First-principles data

Q: What does DFT (PBEsol) give for Mn7Co (space group R-3m)?
A: The magnetic moment is 1.2 μ_B/atom.

Q: What does LDA+U give for U2N3I3 (space group Pm)?
A: The magnetic moment is 0.1 μ_B/atom.